Ba26YO26N (P-3m1)
functional: DFT-r2SCAN
modulus of elasticity in shear: 36 GPa
Young's modulus E: 93 GPa

Li2Zn3Sn2S8 (P-4)
functional: DFT-r2SCAN
modulus of elasticity in shear: 24 GPa
Young's modulus E: 60 GPa

TiCrCo2Si2 (No. 31)
functional: DFT-PBEsol
modulus of elasticity in shear: 115 GPa
Young's modulus E: 290 GPa

V6MoSe14 (No. 176)
functional: r2SCAN+D4
modulus of elasticity in shear: 24 GPa
Young's modulus E: 59 GPa

ScMo2N4 (Pnnm)
functional: DFT-r2SCAN
modulus of elasticity in shear: 144 GPa
Young's modulus E: 358 GPa

GeSi3 (No. 166)
functional: r2SCAN+rVV10
modulus of elasticity in shear: 66 GPa
Young's modulus E: 159 GPa

SnGeTe2 (No. 11)
functional: r2SCAN+rVV10
modulus of elasticity in shear: 16 GPa
Young's modulus E: 39 GPa

Ti6C2N3 (No. 12)
functional: DFT-r2SCAN
modulus of elasticity in shear: 163 GPa
Young's modulus E: 395 GPa

AgCuGa2Te2Se2 (C2)
functional: r2SCAN+rVV10
modulus of elasticity in shear: 22 GPa
Young's modulus E: 59 GPa

LiCuP2N4 (No. 82)
functional: DFT-r2SCAN
modulus of elasticity in shear: 113 GPa
Young's modulus E: 282 GPa

Mo2Tc2C3 (No. 187)
functional: DFT-r2SCAN
modulus of elasticity in shear: 232 GPa
Young's modulus E: 572 GPa

calcium fluoride (No. 136)
functional: DFT-r2SCAN
modulus of elasticity in shear: 23 GPa
Young's modulus E: 62 GPa
lab value: CaF2 (Fm-3m): Young's modulus 98.6 GPa; CaF2 (fluorite, Fm-3m): shear modulus 44.4 GPa

In4HfRu(BO3)6 (No. 2)
functional: DFT-r2SCAN
modulus of elasticity in shear: 79 GPa
Young's modulus E: 207 GPa

Sn5O6 (No. 14)
functional: DFT-r2SCAN
modulus of elasticity in shear: 24 GPa
Young's modulus E: 57 GPa

MnNi3 (No. 139)
functional: DFT-r2SCAN
modulus of elasticity in shear: 89 GPa
Young's modulus E: 230 GPa

LiPt2Zn (No. 225)
functional: DFT-r2SCAN
modulus of elasticity in shear: 60 GPa
Young's modulus E: 161 GPa

silver bismuth selenide (No. 227)
functional: DFT-r2SCAN
modulus of elasticity in shear: 20 GPa
Young's modulus E: 53 GPa

Mg2Sn5Te8 (No. 164)
functional: DFT-r2SCAN
modulus of elasticity in shear: 10 GPa
Young's modulus E: 26 GPa

Zn2InGa2As3Te2 (No. 5)
functional: r2SCAN+rVV10
modulus of elasticity in shear: 33 GPa
Young's modulus E: 83 GPa

Mn2SnO6 (No. 60)
functional: DFT-r2SCAN
modulus of elasticity in shear: 122 GPa
Young's modulus E: 309 GPa

CsBa3Sc12Ge4N9 (No. 129)
functional: DFT-r2SCAN
modulus of elasticity in shear: 37 GPa
Young's modulus E: 90 GPa

NiGe2O6 (No. 62)
functional: DFT-r2SCAN
modulus of elasticity in shear: 102 GPa
Young's modulus E: 266 GPa

NaLiTlMgSbSe4 (No. 160)
functional: r2SCAN+rVV10
modulus of elasticity in shear: 21 GPa
Young's modulus E: 54 GPa

SrLaGaSnO6 (No. 4)
functional: DFT-r2SCAN
modulus of elasticity in shear: 82 GPa
Young's modulus E: 211 GPa